PtPd2NiSi4 (space group Pm)
functional: PET-OMat-S (machine-learned potential)
bulk modulus: 155 GPa

tetragonal NaLaSn2O6 (sodium lanthanum tin oxide) (space group P4/mmm, #123)
functional: SevenNet-0 (machine-learned potential)
softest optical mode frequency at q = 0 (negative if unstable): -92.41 cm^-1